DFT results

Task: estimate the GW (G0W0 from PBE) result for wurtzite magnesium telluride (+1% (0001) biaxial strain).
Answer: calculated lowest direct bandgap 3.491 eV
Measurements on unstrained MgTe (β, wurtzite, P63mc) find a band gap of 3.49 eV (direct).

Q: What does HSE06 give for scandium indium nitride (ScIn₂N₃) (Cmc2₁) ([001] axis strained by +1%, remaining dimensions unchanged)?
A: The calculated lowest direct bandgap is 2.665 eV.

Q: What does PBE give for a nanosheet of ZrSSe?
A: The hole effective mass (harmonic mean over directions) is 0.216 m₀.

Task: estimate the SevenNet-l3i5 (machine-learned potential) result for Pb2TiSnO6 (P4/mmm).
Answer: volume per atom 13.3 Å3/atom

Q: What does PBE give for ZrTi3O8 (C222)?
A: The volume per atom is 12.4 Å3/atom.

Task: estimate the PBE result for MgGeN2 (P21/c).
Answer: volume per atom 12.8 Å3/atom

Task: estimate the LDA result for the Li-Y compound Li₂Y (Fd-3m) (lattice fixed to that of Li₂Ca).
Answer: density of states within about 0.2 eV of the Fermi energy 0.987 states/eV per atom, Voigt–Reuss–Hill shear modulus 7.65 GPa, Hill Young's modulus EH 19.70 GPa, elastic modulus C11 27.40 GPa, elastic modulus C12 9.47 GPa and elastic modulus C44 6.88 GPa

Task: estimate the r2SCAN+D3(BJ) result for ordered In₀.₅Ga₀.₅S₀.₅Se₀.₅ (P-6m2) (-2% uniaxial deformation along [0001]).
Answer: calculated lowest direct bandgap 0.899 eV

Task: estimate the vdW-DF-C09 result for WVC2 (Pmm2) (-0.75% biaxial strain in the (100) plane).
Answer: volume per atom 9.7 Å3/atom

Task: estimate the PW91 result for ordered PtGe₀.₅Si₀.₅ (Pmc2₁) (+2.25% shear deformation between [100] and [001]).
Answer: calculated E_gap 0.00 eV

Q: What does PBE give for 24R-ZnS (R3m) (-1.5% biaxial strain in the (11-20) plane)?
A: The hole effective mass (harmonic mean over directions) is 0.404 m₀, the strain energy is 3.930 meV/atom and the ⟨σ∥⟩ (tension positive) is -1.918 GPa.
Experimentally, unstrained ZnS (phase not stated) has a hole mass of 0.58 m_e.

Task: estimate the PBE result for platinum nickel silicide (PtNiSi₂) (Pmc2₁).
Answer: a-axis length 3.478 Å, unit cell dimension b 5.855 Å, c-axis lattice parameter 5.407 Å, crystallographic density Dx 9.350 g/cc, average nearest-neighbor distance 2.338 Å and distance from platinum to the closest atom in its first coordination shell 2.397 Å